{"compound": "bare (-111) surface of monoclinic HfO2", "system": "band of the rock of CH3 bonded to Si (mixed with the antisymmetric Si-C stretch of CH3 bonded to Si; the 3rd highest in wavenumber of 3 such; one mode per cell) at the reacting site after the step SiMe2(NMe2)2 → SiMe2(NMe2)* + NMe2*, lateral cell size 1.3 nm²", "method": "r2SCAN+rVV10", "remark": "such values missed their lab check in r2SCAN+rVV10; the product may have lower forms", "band position (harmonic approximation) [cm^-1]": 684, "harmonic wavenumber after deuteration (H → D) [cm^-1]": 546}
{"compound": "HBr adsorbed on Si(100)-(2×1), with one Br on each dimer atom", "system": "coverage 0.85 per nm², intact", "method": "HSE06-D3//r2SCAN+rVV10", "remark": "not checked against measurements", "adsorbate binding energy E_b (more negative = stronger binding) [eV]": -0.22}
{"compound": "TiSi2(001) (Strukturbericht C54, clean surface)", "system": "C atom (bonded to 3 H and Si; one of 3 alike) of intact adsorbed SiMe3(OMe), coverage 0.64 × 10¹⁴ cm⁻²", "method": "r2SCAN+rVV10", "remark": "the thin slab distorts; the surface is metastable, as it has a lower form; at best metastable, as a reacted form is lower; a bond of the surface opens", "shortest C–H bond [angstrom]": 1.09, "max. C-H bond distance [angstrom]": 1.10, "interatomic distance between bonded C and Si atoms [angstrom]": 1.86, "height above the topmost non-hydrogen atom of the adsorbate-free surface [angstrom]": 3.2}
{"compound": "a shorted capacitor of wurtzite Zn0.67Mg0.33O (0001) between N-ended WN(0001) electrodes", "system": "8 cation planes thick, ordered alloy with zigzag chains of the rarer cation, NiAs-type WN strained to fit the film, abrupt single-domain model, planes counted from the interface that the polarization points away from", "method": "r2SCAN+rVV10", "remark": "not checked against measurements; an electrode reconstructed", "PDOS of cation plane 7 at the Fermi level [per eV per cation]": 0.015, "PDOS of cation plane 8 at the Fermi level [per eV per cation]": 0.025}
{"compound": "vacancy-compensated Ca-doped Pca2₁ ZrO2, Ca on 6.25% of cation sites and vacancies on 3.12% of O sites", "system": "(001) film, 0% epitaxial strain, one Zr30Ca2O62 SQS supercell", "method": "PBEsol", "remark": "not checked against measurements; the polar phase is strongly distorted", "a [angstrom]": 5.206, "b-axis lattice constant [angstrom]": 5.079, "c-axis lattice constant [angstrom]": 5.123}
{"compound": "wurtzite beryllium monoxide", "system": "Fe(i)", "method": "DD-RSH-CAM", "remark": "a lower state may be missing; a further charge may be stable; this method missed its lab check", "lowest value of q among the stable charge states [e]": -4}
{"compound": "fluorinated m-ZrO2(-111) with 18.0 F/nm²", "system": "reaction ZrCl* + F* + HCl(g) → ZrCl2* + HF(g) at a top Zr atom (originally bonded to 6 F; already out on the surface, 6.4 Å from its lattice site), for a reconstructed variant of the surface, lateral cell area 1.33 nm²", "method": "HSE06-D3(BJ)//r2SCAN+rVV10", "remark": "not checked against measurements; the surface has many rebuilt forms, and lower ones may exist; the surface is metastable, as it has a lower form", "reaction energy ΔE for taking up the ligand [eV]": 0.17}
{"compound": "gaseous NbH2Cp2(OH)", "method": "ωB97X-D3(BJ)", "electric dipole moment [D]": 2.41}
{"compound": "hydroxyl-covered wurtzite-type ZnO(0001) bearing 5.6 bridge-bonded OH groups per square nanometer", "system": "C atom (bonded to 3 H and C; one of 2 alike) of intact adsorbed ZnEt2, coverage 0.92 × 10¹⁴ cm⁻²", "method": "r2SCAN ΔSCF on r2SCAN+rVV10 geometries", "remark": "not checked against measurements; the slab has an unscreened polarization field; at best metastable, as a reacted form is lower; a bond of the surface opens", "ΔBE(C 1s) relative to the C bonded to 3 H and C in gaseous diethylzinc [eV]": -2.13, "initial-state part of the C 1s shift (relative to C bonded to 3 H and C in gaseous ZnEt2) [eV]": -0.80, "core-hole screening (final-state) term of the C 1s binding energy shift w.r.t. C with 3 H and one C neighbors in gas-phase DEZ [eV]": -1.33}
{"compound": "bare Mo(110)", "system": "C atom (bonded to 3 H and C; one of 4 alike) of intact adsorbed SiH2(NEt2)2, coverage 0.65 per nm²", "method": "PBEsol ΔSCF on r2SCAN+rVV10 geometries", "remark": "not checked against measurements; at best metastable, as a reacted form is lower", "core-level C 1s binding-energy shift (relative to C bonded to 3 H and C in gaseous SiH2(NEt2)2, after adding the adsorbate-free surface's work function) [eV]": -0.79}
{"compound": "Si(NH2)F2-N(SiH3)2 + HO2⁻ (O-O intact) in aqueous solution, Si-N bond cleavage (silicon nitride cluster model)", "system": "plus 3 explicit H2O, etchant conc. 1 M, proceeding associatively", "method": "LC-ωPBE-D3(BJ)/SMD//B3LYP-D4", "remark": "this method missed its lab check; the change with temperature is unreliable; probably overstates the barrier, as another protonated group would leave first; ωB97M-V's Si-N barriers are far below those from measured etch rates", "log10 of the Eyring rate constant per bond (s⁻¹) at 80 °C and 1 M etchant": 5.6}
{"compound": "α-cristobalite SiO2(101) with 4.9 single silanols per nm²", "system": "reaction Sn-O-H* + InMe3 → Sn-O-InMe2* + CH4 (next cycle's ligand exchange; following O-H* + SnCl4 → O-SnCl3* + HCl and then O-SnCl3* + H2O → O-SnCl2(OH)* + HCl and then O-SnCl2(OH)* + H2O → O-SnCl(OH)2* + HCl and then O-SnCl(OH)2* + H2O → O-Sn(OH)3* + HCl; the grafted Sn is bonded to one O and one OH of the surface), 1.63 nm² cell", "method": "transition-state theory on r2SCAN+rVV10", "remark": "this method missed its lab check on barriers; other bonds change too; the starting surface has a lower form", "log10 of the barrier-crossing rate in s⁻¹ per vacant site from the gas phase at 200 °C and 1 Torr": 3.8, "log10 of the barrier-crossing rate in s⁻¹ per vacant site from the gas phase at 300 °C and 1 Torr": 3.0, "log10 of the barrier-crossing rate in s⁻¹ per vacant site from the gas phase at 400 °C and 1 Torr": 2.5, "log_10 k(100 °C) for barrier crossing by the adsorbed reactant (k in s⁻¹)": 4.3, "log_10 k(200 °C) for barrier crossing by the adsorbed reactant (k in s⁻¹)": 5.9, "log_10 k(300 °C) for barrier crossing by the adsorbed reactant (k in s⁻¹)": 6.9}
{"compound": "an O vacancy near the interface of orthorhombic HfO2(100) on amorphous Al2O3", "system": "3.9 Å into the amorphous Al2O3 from interface 2, at a site bonded to 3 Al", "method": "TASK", "remark": "one site in one model; a metastable level in HSE06; the same calculation in HSE06 missed its lab check", "E(+1/0) − E_v, orthorhombic HfO2 [eV]": 3.03}
{"compound": "reaction intermediate for W–O bond cleavage by F⁻ in WO2(OH)-OWO2OH (WO3 cluster model) in aqueous solution", "system": "3 further explicit waters, etchant at 1 mol/L, a path on which the metal first binds the new group; at this point: with the bond whole and a new group other than water on the metal", "method": "ωB97M-V/SMD//B3LYP-D4", "Wiberg bond index of the W–O bond to the leaving group": 0.73, "IAO-derived charge of the tungsten center [e]": 2.10, "IAO-derived partial atomic charge on the O being displaced [e]": -0.84, "Wiberg bond order of the new W–F bond": 0.58}
{"compound": "GaN in the flat-layer P6_3/mmc-type hexagonal structure (planarity imposed), 16.7% of cation sites occupied by In", "system": "film constrained in plane to the (0001) net of the wurtzite phase, equibiaxial strain -3%, alloy modeled by one Ga40In8N48 SQS", "method": "LDA", "remark": "not checked against measurements", "relative energy with respect to the wurtzite film [meV per formula unit]": 664.8}
{"compound": "orthorhombic PbZrO3 (lead(II) zirconate)", "space_group": "Pbam", "system": "Ga(Zr)", "method": "HSE06", "remark": "this charge state isn't settled", "closest gallium–oxygen distance, charge state +3 [angstrom]": 1.87, "gallium displacement from the lattice site in the +3 charge state [angstrom]": 0.38, "closest gallium–oxygen distance, charge state -1 [angstrom]": 1.91, "gallium displacement from the lattice site in the -1 charge state [angstrom]": 0.13}